Simulation summary

At the r2SCAN+rVV10 level, a Zr-on-La substitution (ZrLa) in LaNi2O4 [C2/c] (sublattice concentration 1/4) (remark: doubtful: it includes the strain energy of another functional's geometry) shows an energy of substitution of -1.15 eV.
According to HSE06, an Al-on-Zn substitution (AlZn) in CaScZn4 [F-43m] (sublattice concentration 1/16) has an energy of substitution of -0.20 eV.
According to PBEsol, an Au-on-Pd substitution (AuPd) (next to 4 Hf and 8 Pd) in HfPd6Sc [P4/mmm] (sublattice concentration 1/24) (remark: doubtful) has an energy of substitution of 0.17 eV.
At the HSE06 level, an In-on-Al substitution (InAl) (site 2 of 3) in AgAl4Au3La2 [C222] (sublattice concentration 1/12) shows an energy of substitution of 0.46 eV.
According to r²SCAN, an Al-on-Co substitution (AlCo) (site 1 of 2) in B2Co3O6 [Pnnm] (sublattice concentration 1/12) (remark: not the ground state) has an energy of substitution of -3.65 eV.
At the r2SCAN+D3(BJ) level, a Sn-on-Te substitution (SnTe) in PtTe [R-3m] (sublattice concentration 1/14) (remark: doubtful) shows an energy of substitution of 0.29 eV.
At the r2SCAN+SOC level, an As-on-Si substitution (AsSi) (next to 8 Mo and 2 P) in Mo10PSi5 [I422] (sublattice concentration 1/15) (remark: doubtful: it includes the strain energy of another functional's geometry) shows an energy of substitution of 1.60 eV.
At the r2SCAN+D3(BJ) level, a Te-on-S substitution (TeS) in F4La2S2Sr [I4/mmm] (sublattice concentration 1/8) (remark: doubtful: it includes the strain energy of another functional's geometry) shows an energy of substitution of 2.14 eV.
According to LDA, a Zn-on-Hg substitution (ZnHg) in stannite Cu2HgSiTe4 (sublattice concentration 1/5) (remark: doubtful: it includes the strain energy of another functional's geometry) has an energy of substitution of -0.13 eV.
At the r²SCAN level, W substituting for Cr in CrN2 [P63/mmc] (1 in 18) shows an energy of substitution of 0.43 eV.
At the BEEF-vdW level, a Pd-on-Cu substitution (PdCu) (14-fold site) in Cu17In2 [R-3m] (sublattice concentration 1/34) (remark: doubtful: it includes the strain energy of another functional's geometry) shows an energy of substitution of -0.63 eV.
At the r²SCAN level, a Hf-on-Cu substitution (HfCu) (site 1 of 2) in Cu2ZnSnS4 (CZTS) [I-4] (sublattice concentration 1/8) shows an energy of substitution of 0.19 eV.